Simulation summary

compound  case  method  remark  reduction in lattice thermal conductivity at 300 K [%]  additional thermal resistivity at 300 K [m K/kW]
zinc-blende GeSi  chromium on the germanium site (Cr$_\text{Ge}$), ordered configuration, charge state 0, spin S = 2/2, n$_{def}$ = 1 × 10²⁰ cm⁻³  r2SCAN + T-matrix and Boltzmann transport  this method missed its lab check; leaves out scattering by the defect's spin or reorientation; the real, disordered material conducts heat much less well  56  10